According to MACE-MPA-0 (machine-learned potential), Li2CuIn (space group F-43m) has a formation energy of -0.2 eV/atom.

According to PBEsol, Ga4N3F3 (space group No. 8) has a formation energy of -1.2 eV/atom.

According to PBEsol, Ti2WAl2 (space group No. 12) has a formation energy of -0.2 eV/atom.

At the r²SCAN+D3(BJ) level, NaF5 (space group I41/amd) (remark: doubtful: it includes the strain energy of another functional's geometry) shows a formation energy of -0.9 eV/atom.

According to r2SCAN, CoAg2AuIn2 (space group No. 115) has a formation energy of 0.2 eV/atom.

According to RPA@r²SCAN, rock-salt NbC has a formation energy of -0.7 eV/atom. Experiment gives it a formation enthalpy of -140.6 kJ/mol (fcc, 298 K).

According to r²SCAN+D3(BJ), C4H8N2O2Se (space group No. 2) has a formation energy of -0.2 eV/atom.

According to HSE06, ordered Hg0.6Zn0.4S0.2Te0.8 (space group No. 160) has a formation energy of -0.4 eV/atom.

At the PBEsol level, NbWCo10 (space group P312) shows a formation energy of 0.0 eV/atom.

According to PBEsol, PbMg2ZnSe4 (space group No. 6) has a formation energy of -0.8 eV/atom.

According to rVV10, W2VS5Te (space group P3m1) has a formation energy of -0.7 eV/atom.

According to MACE-MPA-0 (machine-learned potential), CsCuBr3 (space group No. 139) has a formation energy of -1.1 eV/atom.